HSE run on amorphous GeO₂, electrons trapped by the film itself, mean over sites (remark: this method missed its lab check; a learned potential made the glass) finished: vertical charge transition level above the VBM, charge -1 to 0 = 2.89 eV, vertical charge transition level below the CBM, charge -1 to 0 = 2.34 eV, vertical charge transition level above the VBM, charge -2 to -1 = 2.49 eV, vertical charge transition level below the CBM, charge -2 to -1 = 2.73 eV
r2SCAN+rVV10 run on amorphous Hf-Al-Zr-O (cation ratio Hf:Al:Zr = 67:27:6) (remark: a learned potential made the glass; this method failed its lab check; its conductivities tend to be low) finished: Allen–Feldman κ at 100 K = 0.399 W/m-K, Allen–Feldman κ at 150 K = 0.569 W/m-K, Allen–Feldman κ at 200 K = 0.704 W/m-K, Allen–Feldman κ at 250 K = 0.805 W/m-K, Allen–Feldman κ at 400 K = 0.974 W/m-K, Allen–Feldman κ at 500 K = 1.03 W/m-K